First-principles data

[r2SCAN+rVV10] pristine Mo(110), bis(acetylacetonato)dioxomolybdenum adsorbed on a full inhibitor layer of bis(dimethylamino)dimethylsilane (bound by SiMe2(NMe2)2 → SiC6H17N2* + ½ H2; 2.0 per nm²), 1.54 nm² cell (remark: it binds more strongly between the inhibitors; the adsorbed precursor is ionized, so this holds only at about one per cell): closest approach of the molecule's Mo to any inhibitor H atom = 3.05 Å, height of the precursor Mo atom above the topmost heavy atom of the undisturbed layer = 0.8 Å, net molecular charge in the adsorbed state (Bader partitioning) = -0.60 e
[DFT (r2SCAN)] unsaturated bond on a Ga atom bonded to three As atoms, close to the interface of HfO2 on GaAs(110), 1.0 Å into the GaAs from interface 2, the lower (110) face of GaAs against HfO2, total charge 0, reaction: Ga• + HF → Ga-F + H (remark: one path at one site in one model; the released atom ends up bonded, not free; only H's modes are counted, with one too many at the saddle; not checked against measurements): ZPE correction to the forward barrier (H) = -0.028 eV, ΔZPE of the forward barrier for D = -0.020 eV, zero-point energy correction to the reverse barrier for hydrogen = 0.041 eV, change in reverse barrier height due to zero-point energy, D case = 0.029 eV, change in reaction energy due to zero-point energy, for hydrogen = -0.069 eV, ZPE(final state) − ZPE(initial state), D isotope = -0.049 eV
[r2SCAN+rVV10] hydroxylated anatase TiO2(001), OH_t density = 4.7 nm⁻² (t = terminal), reaction O-H* + Ti(NMe2)4 → O-Ti(NMe2)3* + HNMe2 (first ligand exchange), 1.28 nm² cell: difference in zero-point energy between the separated products and the separated reactants (products minus reactants) = 0.02 eV
[r2SCAN+rVV10] an O dangling bond (backed by one Si) near the interface of amorphous SiO2 on monolayer MoS2, 0.5 Å into the amorphous SiO2 from interface 1 (remark: one site in one model; includes a wider rearrangement of the stack; not converged with the cell's size; the same calculation in HSE06 missed its lab check): trap level Et(+1/-1) measured from EV of the MoS2 monolayer = 0.68 eV
[rev-vdW-DF2] CN* on Al/Sc-terminated Al3Sc(111), 1.16 nm² cell (remark: lies above a mixture of thinner and denser layers in rev-vdW-DF2): φ (coverage 3.4 nm⁻²) = 4.96 eV
[PBE0-D3(BJ)//ωB97X-D3(BJ)] gaseous SOI2, name: diiodooxosulfur (remark: not checked against measurements): vertical ionisation energy (VIE) = 9.49 eV, IE_ad (rearranged cation structure) = 9.18 eV, VEA = 1.72 eV, electron affinity E(optimized neutral) − E(optimized anion) = 2.91 eV, E(neutral) − E(anion) at the anion's equilibrium geometry = 4.10 eV
[r2SCAN-D4/SMD//B3LYP-D4 with 12 explicit outer waters] [Cu(NH3)4(H2O)]²⁺(aq) + NH3(aq) ⇌ [Cu(NH3)5]²⁺(aq) + H2O (remark: the same calculation in ωB97M-V/SMD missed its lab check; the method's mean absolute error on like measurements is 1.9 log units): binding constant expressed as log10 K at 25 °C = 1.4
[HSE06 on r2SCAN geometries] a-InGaZnO4 (cooling rate 270 K/ps), Zn atom (bonded to 3 O; to 4 O without the defect; 3.97 Å from the defect) at interstitial H (charge -1; as a hydroxyl; nearest metals Zn at 2.5 Å, Ga at 2.8 Å, In at 2.9 Å, Zn at 3.0 Å and Ga at 3.1 Å) (remark: such values missed their lab check; a learned potential made the glass; metals trap two of the electrons, and in HSE06 such forms are almost never as stable as charge +1; includes a lasting rearrangement of the glass): C_Q(⁶⁷Zn) = 42.2 MHz
[r2SCAN+rVV10] Sm-doped polar orthorhombic HfO2 (Pca2₁) with Sm on 12.5% of cation sites and charge-compensating vacancies on 3.12% of O sites, stress-free, one quasi-random Hf28Sm4O62 cell: average Bader charge per Sm atom = 2.20 e, average Bader charge per Hf atom = 2.72 e, average Bader charge per O atom = -1.37 e
[PBEsol on HSE06 geometries] β-Si3N4, P–C defect pair (P(Si)–C(N)), charge +1, spin 1/2, on the N site with 3 Si at a mean 1.73 Å, about Cs symmetry, nucleus: C with 1 P at 1.74 Å and 2 Si at 1.84 to 1.85 Å, part of the defect and with the most spin: A_iso(¹³C) = 48.3 MHz, anisotropic ¹³C HFC A_aniso (A∥ = A_iso + 2A_aniso) = 56.7 MHz, atomic spin population (Voronoi partitioning) = 0.610 electrons
[LAK on r2SCAN geometries] amorphous phase of In-Ga-Zn-O with 1:3:2 cation stoichiometry, O atom (bonded to 1 Ga and 2 Zn; 3.82 Å from the defect) at an O vacancy holding two H (charge +2; as one H on metal and a hydroxyl; the missing O was bonded to 1 In, 1 Ga and 2 Zn; nearest metals Ga at 1.7 Å, Zn at 2.1 Å, Zn at 2.3 Å, In at 2.8 Å and Ga at 3.5 Å) (remark: such values missed their lab check; a learned potential made the glass): electric quadrupole coupling constant C_Q of the O-17 nucleus = 4.67 MHz
[ωB97M-V//ωB97X-D3(BJ)] gaseous Rh(O2CH), name: (formato)rhodium (remark: not checked against measurements): vertical ionisation energy (VIE) = 8.93 eV, IE_ad = 8.37 eV, VEA = 0.79 eV
[hybrid DFT (HSE06)] Ti-alloyed polar Pca2₁ ZrO2 with Ti on 18.8% of cation sites, stress-free, one quasi-random Zr26Ti6O64 cell, single domain, axis 1 the long one and 3 along the polarization as counted from fluorite (remark: not checked against measurements): piezoelectric coefficient e31 = -4.32 C/m², piezoelectric coefficient e32 = -2.57 C/m², piezoelectric coefficient e15 = -0.83 C/m², piezoelectric coefficient e24 = 0.46 C/m²
[rev-vdW-DF2] C6H6(ads) on Si-terminated TiSi2(111), C54 phase (remark: this method missed its lab check on binding energies): harmonic Gibbs free energy of adsorption at 10 Pa and 200 °C = 0.63 eV, harmonic Gibbs free energy of adsorption at 10 Pa and 300 °C = 0.84 eV, harmonic Gibbs free energy of adsorption at 10 Pa and 400 °C = 1.05 eV
[rev-vdW-DF2] the reaction HCOOH* → HCOO* + H* on Ir(111) (remark: not checked against measurements): reaction energy for separately adsorbed reactants and products = -0.62 eV
[G0W0 from r2SCAN + r2SCAN+rVV10 relaxation energies] alpha-GeSe (#62), substitutional F impurity at the Se site (remark: not converged with the cell's size; not checked against measurements): E(+1/−1) - E_VBM = 0.94 eV
[DFT (r2SCAN)] amorphous phase of In-Ga-Zn-O with 4:2:3 cation stoichiometry, Zn atom (bonded to 5 O; 3.16 Å from the defect) at interstitial H (charge -1; as H on metal; nearest metals In at 1.8 Å, In at 2.1 Å, Zn at 2.5 Å, Ga at 2.5 Å and Zn at 3.2 Å) (remark: such values missed their lab check; a learned potential made the glass; usually not the lowest form at this charge): C_Q(⁶⁷Zn) = -13.9 MHz, quadrupole asymmetry parameter η = 0.14
[scalar-relativistic ωB97M-V] pair of neutral Mn and Rb atoms in vacuum, lowest electronic state found, head-on collision, by centre-of-mass energy (remark: not checked against measurements): closest-approach distance at 1 eV = 2.634 Å, closest-approach distance at 3 eV = 2.065 Å, closest-approach distance at 10 eV = 1.635 Å, closest-approach distance at 30 eV = 1.331 Å, closest-approach distance at 100 eV = 1.040 Å, closest-approach distance at 300 eV = 0.805 Å
[PBE0-D3(BJ)//ωB97X-D3(BJ)] gaseous Ir(acac)3, name: tris(acetylacetonato)iridium (remark: not checked against measurements; the ion is at best metastable): electron affinity E(optimized neutral) − E(optimized anion) = -0.01 eV, E(neutral) − E(anion) at the anion's equilibrium geometry = 0.32 eV
[PBEsol on r2SCAN+rVV10 geometries] freestanding (001)-oriented monoclinic ZrO2 (P21/c) thin film with a thickness of 12 cation layers, bare (remark: not checked against measurements): E_surf (mean of both faces) = 1.55 J/m², E_rel (reference: bulk monoclinic P21/c) = 216.4 meV per cation, absolute vacuum-level difference between the two surfaces = 0.00 eV
[ωB97M-V/SMD//B3LYP-D4] third transition state in the aqueous cleavage of the Al-O bond of [Al(OH)3-OSi(OH)3]⁻ (a cluster model of a silicate of Al) by H3PO4, 3 further explicit waters, etchant at 1 mol/L, a path on which the metal first binds the new group; at this point: Al-O breaks: Wiberg bond order between the central Al and the leaving O = 0.13, IAO net charge q(Al) of the central atom = 1.51 e, IAO charge q(O) of the leaving atom = -0.90 e
[r2SCAN+rVV10] wurtzite GaN co-doped with Mg (16.7% of cation sites) and Zr (16.7% of cation sites), (0001) film at 0% biaxial strain, one quasi-random Ga32Mg8Zr8N48 cell: average Bader charge per Ga atom = 1.64 e, average Bader charge per Mg atom = 1.70 e, average Bader charge per Zr atom = 2.29 e, average Bader charge per N atom = -1.76 e
[TASK on r2SCAN geometries] SnO2 (P42/mnm) with S on 3.12% of the O sites (1.7×10²¹ cm⁻³), periodic array of neutral dopants, at the undoped r2SCAN lattice, site symmetry m, no spin-orbit coupling (remark: not checked against measurements; another form is close in energy, and other methods may prefer it; the valence band edge is ill-defined): calculated VBM-referenced mean energy of the in-gap impurity band (IB) = 0.40 eV, calculated onset of the in-gap impurity band (VBM set to zero) = 0.37 eV, calculated maximum energy of the in-gap impurity band (IB), referenced to Ev = 0.44 eV, electron occupancy of the impurity band in the bandgap = 100 %, fraction of the in-gap impurity band localized on S = 47 %, contribution of the atoms neighboring S to the in-gap impurity band = 3 %
[hybrid DFT (HSE06)] HfZrO4 (Pc), Pt on Hf's site, an ordered alloy, in its lowest form at each charge (remark: not checked against measurements): E(0/−1) - E_VBM = 2.89 eV, pressure coefficient of the (0/-1) transition level relative to the valence band maximum = -2 meV/GPa, linear pressure coefficient of E_CBM − ε(0/-1) = 13 meV/GPa